AsOYZn (P4/nmm, No. 129) was studied in DFT (r2SCAN), where its ∂E$_{g}$/∂p equals 7.4 meV/GPa, its computed V(dE_g/dV) equals -0.60 eV, its computed dE_g^dir/d ln V equals -0.49 eV and its bulk modulus (K) equals 81.1 GPa.